Calculated properties

* gallium zinc oxide (amorphous, 5 Ga per 1 Zn), Ga atom (bonded to 4 O; 3.71 Å from the defect) at an O vacancy holding one H (charge +1; as H on metal; the missing O was bonded to 3 Ga; nearest metals Ga at 1.8 Å, Ga at 2.1 Å, Ga at 2.9 Å, Ga at 3.1 Å and Ga at 3.7 Å): r2SCAN meta-GGA (remark: such values missed their lab check; a learned potential made the glass; includes a lasting rearrangement of the glass) quadrupole coupling C_Q of ⁷¹Ga -8.8 MHz, field-gradient asymmetry η 0.52
* indium gallium oxide (amorphous, 1 In per 5 Ga), Ga atom (bonded to 5 O at 1.88 to 2.06 Å), pristine structure from quench run 4: HSE06 on r2SCAN geometries (remark: such values missed their lab check; a learned potential made the glass; the sign means little, as η is near 1) quadrupole coupling C_Q of ⁷¹Ga -9.4 MHz
* gallium zinc oxide (amorphous, 2 Ga per 1 Zn), Ga atom (bonded to 4 O at 1.81 to 1.92 Å), pristine structure from quench run 8: HSE06 on r2SCAN geometries (remark: such values missed their lab check; a learned potential made the glass) quadrupole coupling C_Q of ⁷¹Ga -24.3 MHz
* amorphous mixed oxide of indium, gallium and zinc in the atomic proportions 2:3:1, Ga atom (bonded to 5 O; to 6 O without the defect; 2.51 Å from the defect) at an O vacancy holding two H (charge +2; as one H on metal and a hydroxyl; the missing O was bonded to 1 In and 2 Ga; nearest metals Ga at 1.9 Å, In at 2.1 Å, Ga at 2.5 Å, In at 3.1 Å and Ga at 3.5 Å): r2SCAN meta-GGA (remark: such values missed their lab check; a learned potential made the glass; the sign means little, as η is near 1) quadrupole coupling C_Q of ⁷¹Ga 22.6 MHz, field-gradient asymmetry η 0.99
* amorphous Ga<sub>2</sub>O<sub>3</sub>, Ga atom (with a share of the trapped electrons; neighbours O at 1.89, 1.91 and 2.00 Å; nearest metal Ga at 2.54 Å; 1.4 Å from the defect) at an O vacancy (charge 0; the missing O was bonded to 3 Ga; nearest metals Ga at 1.4 Å, Ga at 1.7 Å, Ga at 2.3 Å, Ga at 3.0 Å and Ga at 3.6 Å): HSE06 on r2SCAN geometries (remark: such values missed their lab check; a learned potential made the glass) quadrupole coupling C_Q of ⁷¹Ga -24.9 MHz, field-gradient asymmetry η 0.80
* amorphous mixed oxide of indium, gallium and zinc in the atomic proportions 1:4:1, Ga atom (bonded to 5 O; 3.86 Å from the defect) at an O vacancy (charge +2; the missing O was bonded to 3 Ga; nearest metals Ga at 1.6 Å, Ga at 2.3 Å, Ga at 3.0 Å, Ga at 3.2 Å and Ga at 3.3 Å): LAK on r2SCAN geometries (remark: such values missed their lab check; a learned potential made the glass; includes a lasting rearrangement of the glass) quadrupole coupling C_Q of ⁷¹Ga 22.6 MHz
* gallium zinc oxide (amorphous, 1 Ga per 1 Zn), Ga atom (bonded to 4 O; 3.86 Å from the defect) at interstitial H (charge -1; as H on metal; nearest metals Zn at 1.7 Å, Ga at 1.8 Å, Zn at 3.1 Å, Zn at 3.2 Å and Ga at 3.2 Å): HSE06 on r2SCAN geometries (remark: such values missed their lab check; a learned potential made the glass; usually not the lowest form at this charge) quadrupole coupling C_Q of ⁷¹Ga -25.5 MHz
* indium gallium oxide (amorphous, 1 In per 1 Ga), Ga atom (bonded to 5 O at 1.88 to 2.27 Å), pristine structure from quench run 7: r2SCAN meta-GGA (remark: such values missed their lab check; a learned potential made the glass) quadrupole coupling C_Q of ⁷¹Ga -17.2 MHz, field-gradient asymmetry η 0.84